[PBE] rhombohedral CSi4 (space group R-3m, rhombohedral): density of electronic states g(E) within roughly 0.2 eV on either side of the Fermi level = 0.140 states/eV per atom
[PBE] orthorhombic Pt2Pd4GeSi2 (space group Amm2, orthorhombic), uniaxial [001] strain of -1.6%: density of electronic states g(E) within roughly 0.2 eV on either side of the Fermi level = 0.228 states/eV per atom, energy relative to the unstrained structure = 1.014 meV/atom, uniaxial stress (tension positive) = -1.214 GPa
[PBE] orthorhombic IrPt2NiAl4 (space group Pmm2, orthorhombic): density of electronic states g(E) within roughly 0.2 eV on either side of the Fermi level = 0.353 states/eV per atom
[PBE] hexagonal TiCoSi (space group P-62m, hexagonal), +0.5% equibiaxial strain in (0001): density of electronic states g(E) within roughly 0.2 eV on either side of the Fermi level = 0.786 states/eV per atom, energy relative to the unstrained structure = 0.684 meV/atom, mean in-plane stress σ_∥ (positive = tensile) = 1.404 GPa
[r2SCAN] trigonal Pb3GeSn2 (space group P3m1, trigonal), pressurized to 4 GPa: density of electronic states g(E) within roughly 0.2 eV on either side of the Fermi level = 0.153 states/eV per atom
[PBE] CoCu (space group P63/mmc): density of electronic states g(E) within roughly 0.2 eV on either side of the Fermi level = 1.004 states/eV per atom, average v_F = 3.180 10⁵ m/s, spin polarization around the Fermi energy = -66.54 %, maximum site-projected spin moment = 1.586 μ_B, ħω_p (directional average) = 6.411 eV, free-carrier plasma energy in the ab plane = 6.740 eV
[r2SCAN] TaMoS4 (space group P-6m2): density of electronic states g(E) within roughly 0.2 eV on either side of the Fermi level = 0.377 states/eV per atom
[LDA] orthorhombic NbMoC2 (space group Pmm2, orthorhombic), +1% equibiaxial strain in (001): density of electronic states g(E) within roughly 0.2 eV on either side of the Fermi level = 0.619 states/eV per atom, average v_F = 3.754 10⁵ m/s, energy relative to the unstrained structure = 4.861 meV/atom, mean in-plane stress σ_∥ (positive = tensile) = 6.948 GPa
[r2SCAN] trigonal InAlPSb (space group P3m1, trigonal), -2.4% biaxial (10-10) strain at constant perpendicular cell length: density of electronic states g(E) within roughly 0.2 eV on either side of the Fermi level = 0.029 states/eV per atom, energy relative to the unstrained structure = 14.92 meV/atom, mean in-plane stress σ_∥ (positive = tensile) = -3.843 GPa
[r2SCAN+rVV10] rhombohedral PtCrO2 (space group R-3m, rhombohedral) (remark: not the ground state; doubtful): density of electronic states g(E) within roughly 0.2 eV on either side of the Fermi level = 0.120 states/eV per atom
[revPBE] TiTaRu2 (space group Fm-3m), at 6 GPa (remark: doubtful): density of electronic states g(E) within roughly 0.2 eV on either side of the Fermi level = 0.851 states/eV per atom
[BLYP] trigonal Ag2CuBi (space group P3m1, trigonal): density of electronic states g(E) within roughly 0.2 eV on either side of the Fermi level = 0.364 states/eV per atom